Relaxed structures from a DFT study of Al(CH3)2 adsorbed on Al-terminated Al3Ta(110) precovered with 7.2 Br per nm²

They can include metastable forms and reference structures, such as a clean host or a free molecule. Learned potentials proposed many of the starting structures, and made any amorphous part.

A slab (Al67Br10C2H6Ta18), relaxed in rev-vdW-DF2 with the first 48 atoms held:
103
Lattice="10.8783 0 0 -2.7196 12.8247 0 0 0 27.5" pbc="T T F"
Al 1.36 2.138 6
Al 4.079 2.138 6
Al 6.799 2.138 6
Al 9.518 2.138 6
Al -1.36 6.412 6
Al 1.36 6.412 6
Al 4.079 6.412 6
Al 6.799 6.412 6
Al -1.36 10.687 6
Al 1.36 10.687 6
Al 4.079 10.687 6
Al 6.799 10.687 6
Al 0 0 7.36
Ta 2.72 0 7.36
Al 5.439 0 7.36
Ta 8.159 0 7.36
Ta 0 4.275 7.36
Al 2.72 4.275 7.36
Ta 5.439 4.275 7.36
Al 8.159 4.275 7.36
Al 0 8.55 7.36
Ta 2.72 8.55 7.36
Al 5.439 8.55 7.36
Ta 8.159 8.55 7.36
Al 1.36 2.138 8.72
Al 4.079 2.138 8.72
Al 6.799 2.138 8.72
Al 9.518 2.138 8.72
Al -1.36 6.412 8.72
Al 1.36 6.412 8.72
Al 4.079 6.412 8.72
Al 6.799 6.412 8.72
Al -1.36 10.687 8.72
Al 1.36 10.687 8.72
Al 4.079 10.687 8.72
Al 6.799 10.687 8.72
Ta 0 0 10.079
Al 2.72 0 10.079
Ta 5.439 0 10.079
Al 8.159 0 10.079
Al 0 4.275 10.079
Ta 2.72 4.275 10.079
Al 5.439 4.275 10.079
Ta 8.159 4.275 10.079
Ta 0 8.55 10.079
Al 2.72 8.55 10.079
Ta 5.439 8.55 10.079
Al 8.159 8.55 10.079
Al 4.067 2.154 11.423
Al 6.814 2.153 11.428
Al -1.357 6.422 11.446
Al 1.363 6.39 11.427
Al 4.078 6.407 11.386
Al 6.793 6.439 11.406
Al -1.349 10.695 11.408
Al 6.789 10.701 11.408
Al 1.347 2.147 11.46
Al 9.533 2.146 11.458
Al 1.36 10.643 11.595
Al 4.071 10.658 11.579
Ta 5.445 4.294 12.7
Ta 2.729 8.421 12.715
Ta 8.153 8.583 12.741
Ta 2.725 0.04 12.765
Ta 8.16 0.037 12.763
Ta -0.005 4.274 12.775
Al 5.444 0.009 12.877
Al 5.439 8.578 12.922
Al 0.002 0.043 12.969
Al 2.717 4.294 12.96
Al 8.163 4.296 13.001
Al -0.002 8.523 12.981
Al 4.109 2.192 14.125
Al 6.786 2.205 14.138
Al 4.107 6.409 14.078
Al 6.821 6.43 14.098
Al -1.35 10.703 14.077
Al 6.804 10.707 14.081
Al 1.346 6.391 14.183
Al 9.51 6.414 14.197
Al 1.38 2.16 14.27
Al 9.494 2.162 14.255
Br 2.734 9.843 15.039
Al 1.021 11.897 15.021
Al 4.429 11.896 15.02
Br -0.017 1.293 16.215
Br 5.465 6.674 16.209
Br 3.18 2.833 16.29
Br 7.664 2.886 16.312
Br -0.552 10.708 16.528
Br 6.017 10.716 16.525
Br 1.869 6.477 16.685
Br 9.097 6.874 16.68
Br 2.728 12.737 16.716
H -0.318 3.686 17.766
Al -0.015 6.185 18.276
C -0.21 4.29 18.677
H 0.291 8.63 19.031
H 0.668 3.909 19.224
H 9.781 4.108 19.305
C 0.149 7.666 19.541
H 1.007 7.513 20.215
H -0.751 7.748 20.17

A slab (Al67Br10C2H6Ta18), relaxed in rev-vdW-DF2 with the first 48 atoms held:
103
Lattice="10.8783 0 0 -2.7196 12.8247 0 0 0 27.5" pbc="T T F"
Al 1.36 2.138 6
Al 4.079 2.138 6
Al 6.799 2.138 6
Al 9.518 2.138 6
Al -1.36 6.412 6
Al 1.36 6.412 6
Al 4.079 6.412 6
Al 6.799 6.412 6
Al -1.36 10.687 6
Al 1.36 10.687 6
Al 4.079 10.687 6
Al 6.799 10.687 6
Al 0 0 7.36
Ta 2.72 0 7.36
Al 5.439 0 7.36
Ta 8.159 0 7.36
Ta 0 4.275 7.36
Al 2.72 4.275 7.36
Ta 5.439 4.275 7.36
Al 8.159 4.275 7.36
Al 0 8.55 7.36
Ta 2.72 8.55 7.36
Al 5.439 8.55 7.36
Ta 8.159 8.55 7.36
Al 1.36 2.138 8.72
Al 4.079 2.138 8.72
Al 6.799 2.138 8.72
Al 9.518 2.138 8.72
Al -1.36 6.412 8.72
Al 1.36 6.412 8.72
Al 4.079 6.412 8.72
Al 6.799 6.412 8.72
Al -1.36 10.687 8.72
Al 1.36 10.687 8.72
Al 4.079 10.687 8.72
Al 6.799 10.687 8.72
Ta 0 0 10.079
Al 2.72 0 10.079
Ta 5.439 0 10.079
Al 8.159 0 10.079
Al 0 4.275 10.079
Ta 2.72 4.275 10.079
Al 5.439 4.275 10.079
Ta 8.159 4.275 10.079
Ta 0 8.55 10.079
Al 2.72 8.55 10.079
Ta 5.439 8.55 10.079
Al 8.159 8.55 10.079
Al 4.071 2.147 11.414
Al 6.803 2.151 11.417
Al -1.352 6.429 11.394
Al 1.363 6.387 11.397
Al 4.074 6.395 11.39
Al -1.35 10.693 11.405
Al 6.783 10.687 11.401
Al 1.352 2.157 11.484
Al 9.52 2.159 11.464
Al 6.798 6.44 11.472
Al 4.083 10.643 11.577
Al 1.365 10.663 11.563
Ta 2.725 0.027 12.739
Ta 8.134 0.027 12.718
Ta 5.44 4.284 12.701
Ta 2.714 8.439 12.682
Al 5.428 0.014 12.85
Al 10.867 0.014 12.898
Ta 0.008 4.277 12.936
Al 2.735 4.261 12.916
Al 0.015 8.629 12.925
Ta 8.145 8.612 12.897
Al 8.153 4.274 13.003
Al 5.421 8.54 13
Al -1.354 6.464 14.041
Al 4.122 2.203 14.106
Al 6.76 2.212 14.107
Al 4.105 6.383 14.068
Al 1.409 6.497 14.093
Al -1.346 10.767 14.084
Al 6.725 10.774 14.064
Al 6.769 6.286 14.237
Al 1.435 1.99 14.31
Al 9.419 1.983 14.252
Al 4.33 11.956 14.949
Br 2.705 9.85 15.006
Al 1.041 11.92 14.984
Br 0.146 4.079 15.681
Al 7.981 8.227 15.707
Br -0.016 0.867 16.093
H 6.423 5.172 16.238
Br 3.196 2.598 16.322
Br 7.767 2.672 16.316
C 6.744 6.228 16.311
Br 2.913 6.267 16.25
Br -0.633 7.152 16.364
Br 5.848 10.971 16.535
Br -0.51 10.847 16.558
Br 2.693 12.736 16.699
H 5.921 6.767 16.803
H 7.606 6.186 16.996
C 7.706 8.784 17.599
H 8.06 9.796 17.829
H 6.656 8.705 17.908
H 8.29 8.078 18.21

A slab (Al67Br10C2H6Ta18), relaxed in rev-vdW-DF2 with the first 48 atoms held:
103
Lattice="10.8783 0 0 -2.7196 12.8247 0 0 0 27.5" pbc="T T F"
Al 1.36 2.138 6
Al 4.079 2.138 6
Al 6.799 2.138 6
Al 9.518 2.138 6
Al -1.36 6.412 6
Al 1.36 6.412 6
Al 4.079 6.412 6
Al 6.799 6.412 6
Al -1.36 10.687 6
Al 1.36 10.687 6
Al 4.079 10.687 6
Al 6.799 10.687 6
Al 0 0 7.36
Ta 2.72 0 7.36
Al 5.439 0 7.36
Ta 8.159 0 7.36
Ta 0 4.275 7.36
Al 2.72 4.275 7.36
Ta 5.439 4.275 7.36
Al 8.159 4.275 7.36
Al 0 8.55 7.36
Ta 2.72 8.55 7.36
Al 5.439 8.55 7.36
Ta 8.159 8.55 7.36
Al 1.36 2.138 8.72
Al 4.079 2.138 8.72
Al 6.799 2.138 8.72
Al 9.518 2.138 8.72
Al -1.36 6.412 8.72
Al 1.36 6.412 8.72
Al 4.079 6.412 8.72
Al 6.799 6.412 8.72
Al -1.36 10.687 8.72
Al 1.36 10.687 8.72
Al 4.079 10.687 8.72
Al 6.799 10.687 8.72
Ta 0 0 10.079
Al 2.72 0 10.079
Ta 5.439 0 10.079
Al 8.159 0 10.079
Al 0 4.275 10.079
Ta 2.72 4.275 10.079
Al 5.439 4.275 10.079
Ta 8.159 4.275 10.079
Ta 0 8.55 10.079
Al 2.72 8.55 10.079
Ta 5.439 8.55 10.079
Al 8.159 8.55 10.079
Al 1.352 2.15 11.448
Al 6.804 2.15 11.425
Al 9.531 2.142 11.449
Al 4.073 2.158 11.434
Al -1.359 6.417 11.406
Al 1.366 6.394 11.423
Al 4.079 6.403 11.42
Al 6.798 6.427 11.4
Al -1.345 10.695 11.405
Al 6.783 10.698 11.405
Al 1.365 10.651 11.594
Al 4.07 10.654 11.589
Ta 5.451 4.305 12.724
Ta 2.72 8.428 12.719
Ta 8.158 8.588 12.723
Ta 2.724 0.048 12.769
Ta 8.153 0.045 12.765
Ta -0.004 4.279 12.754
Al 5.438 0.018 12.884
Al 8.169 4.275 12.934
Al -0.002 0.051 12.97
Al 2.717 4.318 12.987
Al -0.002 8.555 12.975
Al 5.442 8.556 12.97
Al 6.779 2.214 14.137
Al -1.35 6.398 14.09
Al 6.805 6.39 14.087
Al -1.361 10.719 14.073
Al 6.792 10.718 14.075
Al 1.386 2.169 14.236
Al 4.1 2.22 14.154
Al 1.35 6.407 14.174
Al 4.104 6.421 14.174
Al 9.496 2.167 14.256
Br 2.724 9.851 15.026
Al 1.013 11.896 15.024
Al 4.426 11.912 15.031
Br 0.044 1.448 16.24
Br 8.192 6.407 16.216
Br 7.65 2.737 16.335
Br 3.289 2.876 16.337
Br -0.578 10.68 16.515
Br 6.019 10.73 16.531
Br 0.941 6.297 16.696
Br 4.614 6.763 16.667
Br 2.703 12.702 16.734
H 2.235 9.492 17.919
Al 2.733 6.972 18.275
C 2.517 8.851 18.766
H 3.028 4.517 19
H 3.452 9.252 19.191
C 2.923 5.48 19.521
H 1.736 8.955 19.537
H 2.048 5.411 20.187
H 3.811 5.615 20.159

A slab (Al67Br10C2H6Ta18), relaxed in rev-vdW-DF2 with the first 48 atoms held:
103
Lattice="10.8783 0 0 -2.7196 12.8247 0 0 0 27.5" pbc="T T F"
Al 1.36 2.138 6
Al 4.079 2.138 6
Al 6.799 2.138 6
Al 9.518 2.138 6
Al -1.36 6.412 6
Al 1.36 6.412 6
Al 4.079 6.412 6
Al 6.799 6.412 6
Al -1.36 10.687 6
Al 1.36 10.687 6
Al 4.079 10.687 6
Al 6.799 10.687 6
Al 0 0 7.36
Ta 2.72 0 7.36
Al 5.439 0 7.36
Ta 8.159 0 7.36
Ta 0 4.275 7.36
Al 2.72 4.275 7.36
Ta 5.439 4.275 7.36
Al 8.159 4.275 7.36
Al 0 8.55 7.36
Ta 2.72 8.55 7.36
Al 5.439 8.55 7.36
Ta 8.159 8.55 7.36
Al 1.36 2.138 8.72
Al 4.079 2.138 8.72
Al 6.799 2.138 8.72
Al 9.518 2.138 8.72
Al -1.36 6.412 8.72
Al 1.36 6.412 8.72
Al 4.079 6.412 8.72
Al 6.799 6.412 8.72
Al -1.36 10.687 8.72
Al 1.36 10.687 8.72
Al 4.079 10.687 8.72
Al 6.799 10.687 8.72
Ta 0 0 10.079
Al 2.72 0 10.079
Ta 5.439 0 10.079
Al 8.159 0 10.079
Al 0 4.275 10.079
Ta 2.72 4.275 10.079
Al 5.439 4.275 10.079
Ta 8.159 4.275 10.079
Ta 0 8.55 10.079
Al 2.72 8.55 10.079
Ta 5.439 8.55 10.079
Al 8.159 8.55 10.079
Al 1.349 2.141 11.404
Al 4.087 2.131 11.421
Al 6.833 2.112 11.447
Al -1.345 6.421 11.433
Al 1.387 6.446 11.45
Al 6.793 6.403 11.405
Al -1.377 10.691 11.43
Al 1.345 10.702 11.4
Al 4.049 10.693 11.397
Al 6.761 10.671 11.444
Al 9.519 2.119 11.592
Al 4.075 6.427 11.593
Ta 2.676 8.632 12.725
Ta -0.026 12.822 12.717
Ta 5.459 4.233 12.768
Ta 0.026 4.308 12.791
Ta 8.131 8.531 12.762
Ta 5.392 12.757 12.759
Al 5.415 0.003 12.909
Al 5.419 8.547 12.902
Al 8.147 12.761 12.919
Al 8.182 4.244 12.966
Al 2.736 4.294 12.959
Al -0.034 8.595 12.996
Al 3.968 2.043 14.126
Al 1.323 2.091 14.058
Al 1.228 6.369 14.14
Al 6.758 6.397 14.064
Al 9.44 6.48 14.142
Al 1.34 10.729 14.096
Al 4.079 10.69 14.107
Al 6.629 2.211 14.155
Al 6.799 10.623 14.15
Al -1.362 10.736 14.208
Br 8.543 1.161 15.177
Al 10.1 3.508 15.211
Al 4.553 5.022 15.163
Br 3.124 7.449 15.178
Br 5.228 1.673 16.25
Br -0.199 7.11 16.215
Br 2.759 10.894 16.259
Br 0.797 1.898 16.456
Br 6.176 6.417 16.466
Br -1.028 11.094 16.709
Br 3.133 4.507 16.934
Al 7.462 10.53 17.032
Br 8.829 4.094 17.053
H 8.2 8.071 17.619
H 5.4 12.041 17.556
H 9.615 0.178 17.707
C 6.458 12.008 17.855
C 7.624 8.884 18.075
H 6.655 8.495 18.42
H 6.491 11.777 18.936
H 8.184 9.223 18.967

A slab (Al67Br10C2H6Ta18), relaxed in rev-vdW-DF2 with the first 48 atoms held:
103
Lattice="10.8783 0 0 -2.7196 12.8247 0 0 0 27.5" pbc="T T F"
Al 1.36 2.138 6
Al 4.079 2.138 6
Al 6.799 2.138 6
Al 9.518 2.138 6
Al -1.36 6.412 6
Al 1.36 6.412 6
Al 4.079 6.412 6
Al 6.799 6.412 6
Al -1.36 10.687 6
Al 1.36 10.687 6
Al 4.079 10.687 6
Al 6.799 10.687 6
Al 0 0 7.36
Ta 2.72 0 7.36
Al 5.439 0 7.36
Ta 8.159 0 7.36
Ta 0 4.275 7.36
Al 2.72 4.275 7.36
Ta 5.439 4.275 7.36
Al 8.159 4.275 7.36
Al 0 8.55 7.36
Ta 2.72 8.55 7.36
Al 5.439 8.55 7.36
Ta 8.159 8.55 7.36
Al 1.36 2.138 8.72
Al 4.079 2.138 8.72
Al 6.799 2.138 8.72
Al 9.518 2.138 8.72
Al -1.36 6.412 8.72
Al 1.36 6.412 8.72
Al 4.079 6.412 8.72
Al 6.799 6.412 8.72
Al -1.36 10.687 8.72
Al 1.36 10.687 8.72
Al 4.079 10.687 8.72
Al 6.799 10.687 8.72
Ta 0 0 10.079
Al 2.72 0 10.079
Ta 5.439 0 10.079
Al 8.159 0 10.079
Al 0 4.275 10.079
Ta 2.72 4.275 10.079
Al 5.439 4.275 10.079
Ta 8.159 4.275 10.079
Ta 0 8.55 10.079
Al 2.72 8.55 10.079
Ta 5.439 8.55 10.079
Al 8.159 8.55 10.079
Al 4.077 2.15 11.419
Al 9.529 2.148 11.436
Al 6.809 2.157 11.444
Al -1.361 6.426 11.447
Al 1.364 6.389 11.396
Al 4.077 6.396 11.393
Al 6.794 6.436 11.442
Al -1.353 10.699 11.41
Al 6.791 10.698 11.412
Al 1.347 2.143 11.45
Al 1.358 10.654 11.581
Al 4.082 10.653 11.581
Ta 5.44 4.3 12.721
Ta 2.72 8.43 12.684
Ta 2.723 0.047 12.759
Ta 8.159 0.041 12.76
Ta -0.004 4.28 12.753
Ta 8.156 8.591 12.755
Al 5.446 0.03 12.882
Al 2.709 4.268 12.915
Al 0.001 0.048 12.965
Al 8.164 4.316 13.036
Al -0.001 8.548 12.971
Al 5.439 8.55 12.972
Al 4.114 2.211 14.122
Al 1.339 6.391 14.092
Al 4.095 6.379 14.088
Al -1.355 10.713 14.08
Al 6.796 10.714 14.081
Al 6.796 2.239 14.182
Al 9.492 2.162 14.188
Al 6.807 6.431 14.194
Al 9.503 6.429 14.195
Al 1.38 2.155 14.269
Br 2.717 9.837 15.004
Al 1.021 11.905 15.017
Al 4.417 11.908 15.018
Br -0.124 1.505 16.24
Br 2.698 6.228 16.209
Br 3.181 2.654 16.316
Br 7.438 2.859 16.409
Br -0.561 10.737 16.524
Br 5.996 10.745 16.527
Br -0.889 6.507 16.705
Br 6.263 6.723 16.678
Br 2.719 12.672 16.733
H 8.19 9.445 18.152
Al 8.128 6.863 18.313
H 8.207 4.343 18.867
C 8.2 8.704 18.963
C 8.062 5.27 19.439
H -1.766 8.872 19.558
H 7.337 8.914 19.616
H 7.092 5.197 19.956
H 8.845 5.317 20.213
